Formula & Space group & Case & Theory & Remark & Highest zone-center phonon [cm-1] \\
\hline
In2AlGaB2Sb6 & P1 & - & r²SCAN & without LO-TO splitting & 542 \\
RbHgAlF6 & P312 & - & HSE06 & without LO-TO splitting & 553 \\
CdSe (cadmium selenide) & R3m & cell parameters taken from CdS & PBEsol & without LO-TO splitting & 234 \\
Sc$_{3}$Cu$_{3}$SiSe$_{8}$ & P$\bar{4}$ & - & r²SCAN & without LO-TO splitting & 407 \\
TiGeSi$_{2}$O$_{8}$ & Immm & (001) in-plane biaxial strain of -0.8% & r²SCAN & without LO-TO splitting & 921 \\
Mg$_{2}$ZnCdS$_{4}$ (magnesium zinc cadmium sulfide) & I$\bar{4}$ & - & PBEsol & without LO-TO splitting & 357 \\
full-Heusler AlFeCo$_{2}$ & - & under biaxial strain of -3% in the (001) plane, other dimensions fixed & PBEsol & without LO-TO splitting & 399 \\
Zr-Ti-Cu compound ZrTiCu & P4/mmm & - & PBEsol & without LO-TO splitting & 266 \\
CuYNa$_{2}$I$_{5}$Br & P1 & - & HSE06 & without LO-TO splitting & 192 \\
BaAl$_{2}$SiSn & P3m1 & - & PET-OMAD-S (machine-learned potential) & without LO-TO splitting & 305 \\
HgP$_{2}$ (mercury phosphide) & Pna2$_{1}$ & uniaxial strain ∥ [001]: -1.5% & r²SCAN & without LO-TO splitting & 466 \\
Al$_{3}$PNSb & P3m1 & - & PET-OMAD-S (machine-learned potential) & without LO-TO splitting & 713 \\
orthorhombic PbCsBr$_{3}$ & - & - & PBEsol & without LO-TO splitting & 145 \\
InGa4PBi4 & R3m & on the lattice of InGa4PSb4 & r²SCAN & without LO-TO splitting & 327 \\
Nb-Pt compound NbPt$_{3}$ & P6$_{3}$/mmc & - & MACE-MPA-0 (machine-learned potential) & without LO-TO splitting & 169 \\
Ga$_{8}$PAs$_{5}$Sb$_{2}$ & R3m & - & PET-OMAD-S+D3(BJ) (machine-learned potential) & without LO-TO splitting & 361 \\